Simulation summary

transition-state theory on RPBE with r2SCAN+rVV10's prefactor run on Ta monomer at a close-packed step on Pt(100) (remark: the same calculation in r2SCAN+rVV10 missed its lab check on barriers; the adatom is metastable, as it's lower once it enters or rearranges the surface) finished: per-path rate constant for hopping along the foot of the step at 25 °C = 3.8e-05 s⁻¹, per-path rate constant for hopping along the foot of the step at 100 °C = 0.097 s⁻¹, per-path rate constant for hopping along the foot of the step at 250 °C = 760 s⁻¹, per-path rate constant for hopping along the foot of the step at 400 °C = 110000 s⁻¹
HSE06 run on wurtzite aluminium nitride, point defect Sb_N, charge +2, spin 1, about Cs symmetry, nucleus: N with 4 Al at 1.87 to 1.90 Å, 3.04 Å from the atom with the most spin finished: ¹⁴N Fermi contact hyperfine constant = 4.68 MHz, axial part b of the ¹⁴N hyperfine interaction (A∥ = a_iso + 2b) = 1.78 MHz, quadrupolar coupling constant CQ for nitrogen-14 = 0.43 MHz, η_EFG = 0.47, net unpaired spin inside the atomic Voronoi polyhedron = 0.067 electrons, local s-channel spin population (PAW-sphere projection) = 0.004 electrons
r2SCAN run on a-GaZnO (Ga:Zn = 2:1), O atom (neighbours Ga at 1.86 Å (which has 4 O), Ga at 1.90 Å (4 O), Ga at 1.92 Å (2 O); 2.77 Å from the defect) at an O vacancy holding one H (charge 0; as H on metal; the missing O was bonded to 2 Ga and 1 Zn; nearest metals Zn at 1.7 Å, Ga at 2.1 Å, Ga at 2.5 Å, Ga at 3.0 Å and Ga at 3.2 Å) (remark: a learned potential made the glass; it may ionize in a larger cell; this form is never the stable one in HSE06) finished: l = 0 component of the spin population in the atom's PAW augmentation sphere = 0.007 electrons, p-electron spin moment of the atom within its PAW sphere = 0.041 electrons
PW6B95-D3(BJ)//ωB97X-D3(BJ) run on gas-phase oxidative addition of CH4 to Pt(PF3)3 to form PtH(CH3)(PF3)3 (remark: the same calculation in ωB97M-V missed its lab check on activation energies) finished: activation enthalpy ΔH‡ at 298 K for the singlet pathway from isolated reactants = 141.2 kJ mol⁻¹
r2SCAN+rVV10 run on bare GaP(110), etch step *PH2 + *PH → *P + PH3(g) (PH3 forming from PH2 and a neighbouring PH; once the site has reacted with 3 HBr), 1.25 nm² cell (remark: the product's form varies between like surfaces) finished: outward dipole difference per cell, μ_final − μ_initial, between the surfaces after and before the step, with any gaseous product desorbed = -0.23 e Å
r2SCAN-D4//ωB97X-D3(BJ) run on gas-phase dissociation Hf(OMe)4(thf) → Hf(OMe)3(thf) + OCH3, thf: tetrahydrofuran (remark: not checked against measurements) finished: bond dissociation energy (BDE) at 0 K = 4.85 eV
r2SCAN run on orthorhombic IrSi (iridium monosilicide) in Pnma, #62, Mo diffusion via vacancies, substitutional on the Ir site, paired with an Ir vacancy, b < a < c setting, chemical potentials limited by the elemental phases or spontaneous vacancy formation, competing compounds neglected (remark: this method missed its lab check; an upper bound; diffusion in real samples may be far faster) finished: activation energy of diffusion with equilibrium vacancies, Ir-rich = 4.52 eV, activation energy of diffusion with equilibrium vacancies, Si-rich = 3.06 eV
HSE06-D3(BJ)//r2SCAN+rVV10 run on α-cristobalite SiO2(101) with 4.9 single silanols per nm², etch step (*O)3Si(OH) + HF(g) + H2O(g) → (*O)3SiF + H2O(g) + H2O(g) (HF replacing OH, with H2O as the proton's relay), 1.63 nm² cell (remark: r2SCAN+rVV10 missed its lab check on barriers; a lower path may exist) finished: energy barrier from the adsorbed state = 1.20 eV, transition state energy with respect to the separated reactants = -0.18 eV, energy barrier of the back reaction from the adsorbed products = 1.24 eV, overall barrier including desorption (largest rise from any state to a later one) = 1.20 eV
DD-PBE0 on HSE06 geometries run on diamond cubic Si in Fd-3m, Pt on Si's site next to Te on Si's site, charge +1, spin 1/2, about Cs symmetry, nucleus: Si with 1 Pt at 2.32 Å and 3 Si at 2.33 to 2.41 Å, 2.32 Å from the atom with the most spin, mean of 2 alike finished: net unpaired spin inside the atomic Voronoi polyhedron = 0.062 electrons
r2SCAN+rVV10 run on alpha-AlF3 (01-12), 6-fold coordinated site, top Al atom (originally bonded to 6 F) carrying 2 CH3 (the surface has 2 F fewer), cell area 1.92 nm² finished: Bader charge of the Al atom = 2.53 e, Q_Bader(ligands, total) = -1.47 e, outward relaxation of the Al atom = 0.98 Å, d_min(Al–surface) = 1.79 Å, number of unbroken bonds between the Al atom and the surface = 3
optB88-vdW on rev-vdW-DF2 geometries run on bare RuO2(110), ordered monolayer of the amine C18H39N (R-NH2 → RNH2*, R = octadecyl), 3.4 molecules per nm², 2 per cell (remark: not checked against measurements; r2SCAN+rVV10's magnetism here may be an artefact; noisy by about 0.05 eV) finished: work function of the surface without the monolayer = 5.75 eV
r2SCAN run on Ta4N3 in I4/mmm, Ge migration by the interstitial mechanism, vacancy-ordered rock-salt structure finished: Bader charge of Ge in the lowest-energy configuration = -1.13 e, m_Ge, lowest-energy state = 0 μB, defect relaxation volume in the ground state = 15.5 Å^3, shortest Ge-Ta distance in the lowest-energy state = 2.38 Å, shortest Ge-N distance in the lowest-energy state = 3.03 Å
r2SCAN run on C in Fd-3m, Au on C's site, net spin 2 μB at charge -1 and 1 μB at charge -2 (remark: such energies were too low in their lab check) finished: photon energy of vertical emission on electron capture at charge -1, if radiative = 0.11 eV, vertical photoionization energy for electron emission from charge state -2 = 0.38 eV, Eem for hole capture at q = -2 (vertical, if radiative) = 3.97 eV, E_opt (vertical), hole photoionization to the valence band from charge -1 = 4.25 eV
r2SCAN+rVV10 on rescaled r2SCAN geometries run on ZrSi2 in Cmcm, interstitial P, P takes a site of Si and pushes that atom out, under 1 bar each of PH3 and H2, if no compound forms (remark: not checked against measurements) finished: log10 of the phosphorus solubility (atoms per host atom) at 100 °C = -36.3, log10 of the phosphorus solubility (atoms per host atom) at 400 °C = -19.7, log10 of the phosphorus solubility (atoms per host atom) at 800 °C = -11.8
RPBE//rev-vdW-DF2 run on CHOH on Me-amd-precovered Ir(111) (2.5 Me-amd/nm²), 1.61 nm² cell, Me-amd: N,N'-dimethylacetamidinate (remark: the same calculation in rev-vdW-DF2 missed its lab check on clean surfaces) finished: formation energy taking CH4(g), H2O(g) and H2(g) as reference states = 1.81 eV
HSE06 run on HfZrO4 (hafnium zirconate) in Pc, #7, point defect Au_Hf, polar orthorhombic phase, Hf and Zr in alternate (001) planes, charge 0, spin 1/2, about C1 symmetry, nucleus: O with 2 Hf at 2.04 to 2.12 Å and 1 Zr at 2.16 Å, 2.52 Å from the atom with the most spin finished: atomic p spin population ρp (PAW sphere) = 0.046 electrons
PBEsol on r2SCAN geometries run on an extra Rh atom in amorphous SiO2 with one OH group to six Si, charge 0, mean over cells' lowest sites (remark: not checked against measurements; the glass is a bond-switching model) finished: dissolution energy relative to bulk Rh = 3.89 eV, insertion energy relative to an isolated Rh atom = -2.78 eV
rev-vdW-DF2 run on unmodified tantalum (110), ordered monolayer of the thiol C11H22S (R-SH → RS* + ½ H2, R = undec-10-enyl), Γ = 4.35 molecules nm⁻², 1/cell (remark: not checked against measurements) finished: grafting energy per molecule from the vapour onto the ungrafted surface (favourable when negative) = -3.59 eV, SAM formation energy per area vs the unfunctionalized surface and gas-phase precursor (favorable when negative) = -15.6 eV/nm², work function of the surface without the monolayer = 4.98 eV
DD-PBE0 on r2SCAN geometries run on interstitial Ag in amorphous La2Si2O7, charge state 0, averaged over cells (remark: not checked against measurements; a learned potential made the glass) finished: diffusion barrier for 10 Å of travel starting at the global-minimum site = 1.92 eV
DD-r2SCAN run on zinc-blende carborundum, point defect Au_Si, charge-state-specific ground-state geometry (remark: the spin is unsure; not checked against measurements) finished: ΔV_rel (q = +1, EF = EV) = 8.1 Å^3, V_rel (q = +1, EF = CBM) = 7.8 Å^3, formation energy shift per percent of tensile biaxial (001) strain, q = +1, at EF = EV = -159 meV/%, dE_f/dε for uniaxial stress ∥ [110] (ε > 0 in tension, q = +1, EF = E_VBM, min. over orientations) = -108 meV/%, max. dE_f/dε over orientations (uniaxial stress ∥ [110], tensile ε > 0, q = +1, EF = E_VBM) = -61 meV/%
B2GP-PLYP-D3(BJ)//ωB97X-D3(BJ) run on dissociative (e,2e) reaction of gas-phase YCl2(NiPr2) leading to atomic Cl and rearranged YCl(NiPr2)⁺ (remark: not checked against measurements) finished: thermochemical threshold Eth(0 K) = 10.78 eV
detailed balance with unit sticking on rev-vdW-DF2 run on cyclo[CH2CH2CH2CH2CH2CH2]* on C49-TiSi2(021), Si termination, indexed with a < c < b (remark: this method missed its lab check on binding energies) finished: log10(k_des/s⁻¹) at 200 °C = 11.4, log10(k_des/s⁻¹) at 300 °C = 12.0, log10(k_des/s⁻¹) at 400 °C = 12.3
PBE0-D3(BJ)//ωB97X-D3(BJ) run on gas-phase dipolar dissociation AsCl2(NiPr2) + e⁻ → AsCl2⁻ + NiPr2⁺ (rearranged) + e⁻ (remark: not checked against measurements; a ground state's spin is unsure) finished: thermochemical threshold Eth(0 K) = 5.43 eV
ωB97M-V/C-PCM//B3LYP-D4 run on Ge-Si bond breaking by HF(aq) in SiGe modeled as a Ge(SiH3)(OH)2-SiH3 cluster, 6 additional explicit water molecules, 1 M etchant, associative mechanism (remark: this method missed its lab check) finished: G(reactant complex) − G(separated reactants) at 25 °C = 13.3 kJ mol⁻¹, first transition-state free energy referenced to the reactants at infinite separation (germanium–fluorine bond formation, 25 °C) = 54.5 kJ mol⁻¹, ΔG for forming the first intermediate, an adduct, from the separate reactants at 25 °C = 45.7 kJ mol⁻¹, free energy of the second transition state (Ge–Si bond breaking) relative to the isolated reactants at 25 °C = 147.7 kJ mol⁻¹, relative free energy of the bond-cleaved second intermediate bearing a new group on its center (25 °C, sum of isolated reactants set to zero) = 145.1 kJ mol⁻¹, ΔG(TS3, 2 H transfers) vs. separated reactants at 25 °C = 148.9 kJ mol⁻¹
LAK on r2SCAN geometries run on a-InZnO (In:Zn = 1:1), O atom (bonded to 1 In and 3 Zn; 3.93 Å from the defect) at interstitial H (charge -1; as a hydroxyl; nearest metals Zn at 2.5 Å, Zn at 2.5 Å, In at 2.6 Å, In at 2.9 Å and In at 3.1 Å) (remark: such values missed their lab check; a learned potential made the glass; it may ionize in a larger cell; metals trap two of the electrons, and in HSE06 such forms are almost never as stable as charge +1; includes a lasting rearrangement of the glass) finished: nuclear quadrupole coupling constant C_Q of ¹⁷O = -0.58 MHz
HSE06 run on cubic MgO (magnesia) in Fm-3m, #225, (Ti_Mg + Ga_Mg) complex, charge -1, spin 1, about C2v symmetry, nucleus: Mg with 6 O at 2.10 to 2.15 Å, 2.87 Å from the atom with the most spin, mean of 4 alike finished: CQ(²⁵Mg) = 3.00 MHz, η_EFG = 0.54, net unpaired spin inside the atomic Voronoi polyhedron = 0.015 electrons, atomic d spin population ρd (PAW sphere) = 0.002 electrons
transition-state theory on r2SCAN+rVV10 with RPBE's prefactor run on isolated Au adatom at the B-type step (triangular microfacet) on Co(0001) (remark: this method missed its lab check on barriers; the prefactor is assumed, and may be tenfold off; only a scale, as the barrier is under 3 kT) finished: exchange-mediated step-descent rate per path, 25 °C = 1.6e+11 s⁻¹, exchange-mediated step-descent rate per path, 100 °C = 2.3e+11 s⁻¹, exchange-mediated step-descent rate per path, 250 °C = 3.4e+11 s⁻¹, exchange-mediated step-descent rate per path, 400 °C = 4.3e+11 s⁻¹
PBEsol on r2SCAN geometries run on extra Tl atom in fluorosilicate glass (SiOF) with 7% F, charge state +1, averaged over cells (remark: not checked against measurements; the glass is a bond-switching model) finished: diffusion barrier for 10 Å of travel starting at the global-minimum site = 0.99 eV
ωB97M-V/C-PCM//B3LYP-D4 run on Si-Si bond cleavage in SiF3-SiH(SiH3)2 (a cluster model of silicon) by OH⁻ in aqueous solution, 3 additional explicit water molecules, 1 M etchant, associative mechanism (remark: this method missed its lab check) finished: ΔG for forming the first intermediate, an adduct, from the separate reactants at 25 °C = -80.7 kJ mol⁻¹, free energy of the second transition state (Si–Si bond breaking) with respect to the isolated reactants at 25 °C = -30.8 kJ mol⁻¹, relative free energy of the bond-cleaved second intermediate bearing a new group on its center (25 °C, sum of isolated reactants set to zero) = -46.2 kJ mol⁻¹, ΔG(INT3) vs. separated reactants (bond broken, new group on the center, 25 °C) = -25.9 kJ mol⁻¹, ΔG of the product complex vs. separated reactants (25 °C) = -173.6 kJ mol⁻¹
r2SCAN on HSE06 geometries run on monoclinic hafnium dioxide in P2_1/c, #14, (H_i + W_Hf) complex, charge 0, spin 1/2, about C1 symmetry, nucleus: O with 2 Hf at 2.04 to 2.14 Å, 1 W at 2.06 Å and 1 H at 2.07 Å, 2.06 Å from the atom with the most spin finished: e²qQ/h for ¹⁷O = -3.43 MHz, net unpaired spin inside the atomic Voronoi polyhedron = 0.038 electrons
r2SCAN+rVV10 run on Ag(111) (clean surface), surface Ag atom (bonded to 9 Ag, and to Zn of the adsorbate; level with the adsorbate-free surface's top heavy atom; one of 3 alike) beside the adsorbed product of the step ZnEt2 → ZnEt* + Et*, areal coverage of 0.87 per square nanometer (remark: the product may have lower forms) finished: min. Ag-Ag bond distance = 2.87 Å, largest bond length d(Ag–Ag) = 2.94 Å, silver–zinc bond distance to the adsorbate = 2.64 Å
transition-state theory on r2SCAN+rVV10 run on amorphous SiOCN with 11% H (modelled as Si40O40N18C10H14), reaction Si-C + HCl → Si-Cl + H-C of one molecule with one Si-C bond, at one 1.98 Å bond picked for a low product, with the attacked Si bonded to 2 O, 1 N and 1 C, and the leaving C to 2 H and 2 Si at angles of 97°, 109° and 140° to the bond (remark: not checked against measurements; the glass is a bond-switching model; other bonds change too; no tunnelling or back reaction) finished: log10 of the pre-exponential factor in s⁻¹ at 900 °C, including the zero-point contribution = 12.0